DFT results

r2SCAN run on La8CoNiPt2 (space group P2/m) finished: local magnetic moment on Co = 0.22 Bohr magnetons, local magnetic moment on Ni = 0.06 Bohr magnetons
r2SCAN run on intermetallic ZrAl5 (space group Cmmm) finished: 4d-projected local density of states at the Fermi level per eV per zirconium atom = 1.01, 3p-projected local density of states at the Fermi level per eV per aluminum atom = 0.29